Calculated properties

gaseous BMe2(NH3), name: amminedimethylboron by ωB97M-V//ωB97X-D3(BJ) (remark: the ion is at best metastable) => proportion of B 2p character in the extra electron's orbital at the fragmented anion geometry 44 %, proportion of B 2s character in the extra electron's orbital at the fragmented anion geometry 20 %, proportion of H 1s character in the extra electron's orbital at the fragmented anion geometry 14 %, contribution from outside the free atoms' occupied shells to the added electron's orbital in the fragmented anion 14 %, ⟨r²⟩^(1/2) of the extra electron's orbital in the dissociated anion 2.1 Å
gaseous BH3(thf), name: trihydrido(tetrahydrofuran)boron by ωB97M-V//ωB97X-D3(BJ) (remark: the ion is at best metastable) => proportion of B 2p character in the extra electron's orbital at the fragmented anion geometry 98 %, ⟨r²⟩^(1/2) of the extra electron's orbital in the dissociated anion 2.3 Å